- ferroelectric orthorhombic HfO$_2$, hafnium-site titanium next to an interstitial hydrogen atom (Ti$_\text{Hf}$–H$_\text{i}$), charge +2, spin 1/2, about C1 symmetry, nucleus: Ti with 7 O at 1.89 to 2.43 Å and 1 H at 2.33 Å, part of the defect, 2.07 Å from the atom with the most spin: HSE06 (remark: transition-metal guests' couplings missed their lab check; much of the isotropic part may be the PAW potential's error; the electron may be partly the host's own; the orbital term is left out, and may be large) isotropic ⁴⁷Ti hyperfine coupling a 4.69 MHz
- β-Ga$_2$O$_3$ (C2/m, no. 12), gallium-site hafnium next to gallium-site magnesium (HfGa–MgGa), most stable geometry for each charge state: DD-r2SCAN (remark: not checked against measurements) relaxation volume (charge 0) 10.7 Å³, slope of the formation energy with tensile biaxial strain in the (001) plane (charge 0) -181 meV/%, slope of the formation energy with tensile strain under uniaxial stress along [100] (charge 0) -44 meV/%
- N$_2$O* → N$_2$* + O*, Ru(0001), 3.1 Me-amd nm⁻² precoverage, 1.59 nm² cell, Me-amd: N,N'-dimethylacetamidinate: rev-vdW-DF2 (remark: the saddle has no imaginary mode on a rigid slab; the saddle is mainly another motion than the bond's breaking) N-O distance in the transition state (breaking bond) 1.38 Å, net Bader charge on the adsorbate in the transition state -1.05 e, zero-point correction to the forward barrier 0.00 eV
- adsorbate-free Mo (110) facet, surface Mo atom (bonded to 10 Mo, and to C and Co of the adsorbate; level with the adsorbate-free surface's top heavy atom) beside the adsorbed product of the step CCTBA → CO* + C11H10Co2O5* (CCTBA dissociates at its Co-C bond), adsorbate coverage of 0.89 per nm²: r2SCAN on r2SCAN+rVV10 geometries (remark: the product may have lower forms) Bader charge of Mo (ground state) 0.34 e, Bader charge of Mo (with the core hole, counting its charge) -0.15 e
- first intermediate in the aqueous cleavage of the Si-C bond of SiF3-CH2Cl (a cluster model of a low-k film, as made or after a plasma) by HF2⁻, 3 further explicit waters, etchant at 1 mol/L, associative path; at this point: adduct: B3LYP-D4/C-PCM Si-C distance (bond to the leaving group) 1.889 Å
- amorphous Ga-Zn oxide (Ga:Zn = 1:1), O atom (bonded to 2 Ga and 2 Zn; 2.48 Å from the defect) at an O vacancy (charge 0; the missing O was bonded to 2 Ga and 1 Zn; nearest metals Ga at 1.2 Å, Ga at 1.7 Å, Zn at 2.7 Å, Ga at 3.1 Å and Zn at 3.3 Å): r2SCAN (remark: such values missed their lab check; a learned potential made the glass) quadrupole coupling C_Q of ¹⁷O -3.08 MHz, field-gradient asymmetry η 0.49
- bare monoclinic ZrO2(-111), F atom (bonded to C; one of 3 alike) of intact adsorbed CF3COOH, coverage 0.75 per nm²: HSE06 ΔSCF on r2SCAN+rVV10 geometries (remark: not checked against measurements; at best metastable, as a reacted form is lower; a bond of the surface opens) core-level F 1s binding-energy shift (relative to F bonded to C in gaseous CF3COOH) -1.84 eV
- amorphous In-Ga-Zn oxide (In:Ga:Zn = 1:2:1), O atom (of those within 4 Å) whose 1s level changes most at an O vacancy holding one H (charge -1; with two electrons trapped on metals): LAK on r2SCAN geometries (remark: such values missed their lab check; a learned potential made the glass; some sites may ionize in a larger cell; some sites aren't minima in HSE06; some sites include a lasting rearrangement of the glass; most sites are probably less stable than at charge +1) size of the quadrupole coupling C_Q of ¹⁷O (mean over the 4 sites where it's bonded to 1 In, 1 Ga and 1 Zn) 3.62 MHz
- uncharged 180° domain wall in an NbOI2-type monolayer of NbOClBr (Cl above, Br below), started within a pair of chains, two walls per 2 cells: PBEsol (remark: not checked against measurements; the wall may be at a saddle, and functionals differ widely) wall energy (negative if stripes are preferred) 0.73 meV/Å, peak polar displacement between the walls as a share of the uniform layer's 0.96
- theta-Al$_2$O$_3$ (C2/m, no. 12), oxygen-site nitrogen next to an aluminum vacancy (NO–VAl), charge -1, spin 1/2, on the Al site with 4 O at a mean 1.77 Å and the O site with 3 Al at a mean 1.79 Å, about C1 symmetry, nucleus: Al with 3 O at 1.74 to 1.78 Å and 1 N at 1.89 Å, 1.89 Å from the atom with the most spin: DD-PBE0 on HSE06 geometries (remark: this charge is never the stable one) quadrupole coupling eQVzz/h of ²⁷Al 11.2 MHz, net spin on the atom (in its Voronoi cell) 0.007 electrons
- HfZrO$_4$ (Pc, no. 7), hafnium-site magnesium next to hafnium-site tantalum (MgHf–TaHf), polar orthorhombic phase, Hf and Zr in alternate (001) planes, charge -2, spin 1/2, about C1 symmetry, nucleus: Ta with 7 O at 2.01 to 2.31 Å, part of the defect and with the most spin: PBEsol on HSE06 geometries net spin on the atom (in its Voronoi cell) 0.536 electrons
- reaction Al(iPr-amd)I* → AlI* + iPr-amd* on Al/Cu-terminated η2-CuAl(001) (axes b < c < a), iPr-amd: N,N'-diisopropylacetamidinate: RPBE//rev-vdW-DF2 (remark: this method puts whole depositions too far uphill) reaction energy (each species adsorbed separately) -0.26 eV